Computed values

otherwise hydrogen-saturated 2×1 silicon (001) surface, band of the symmetric Si-H stretch of SiH2 bonded to Cl and Ge (one mode per cell) at the reacting site after the step SiH2Cl2(g) → SiH2Cl* + Cl* (at the two atoms of one dimer (bare Si and bare Ge)), 2.4 nm² supercell by r²SCAN+rVV10 (remark: the product may have lower forms) => harmonic wavenumber 2197 cm-1, anharmonic wavenumber (Morse estimate) 2118 cm-1, harmonic wavenumber with D in place of H 1571 cm-1
low-cristobalite SiO<sub>2</sub>(101) (NH<sub>2</sub> coverage: 4.9 nm⁻²), band of the rock of CH3 bonded to C (the 2nd highest in wavenumber of 4 such; 3 modes per cell) at the reacting site after the step N-H* + Hf(NEtMe)4 → N-Hf(NEtMe)3* + HNEtMe, 1.6 nm² supercell by rev-vdW-DF2 (remark: such values missed their lab check in r2SCAN+rVV10; one of several forms of this termination; the product may have lower forms) => harmonic wavenumber (intensity-weighted mean) 1044 cm-1